First-principles data

GeC7 (space group P-43m) by r2SCAN → mean electron effective mass 0.41 m_e